First-principles data

adsorbate-free Cu (111) facet, surface Cu atom (bonded to 9 Cu, and to Si and I of the adsorbate; level with the adsorbate-free surface's top heavy atom) beside reacted SiH2I2 (split into H2ISi (on Cu) and I (on Cu)), areal coverage of 1.14 per square nanometer / RPBE ΔSCF on r2SCAN+rVV10 geometries (remark: its lab check passed, but had no case like this; other products may be lower) / core-level Cu 2p3/2 binding energy (from the Fermi level, calibrated to one measured line) 933.15 eV / core-level Cu 2p3/2 binding-energy shift (relative to the substrate's own line) 0.34 eV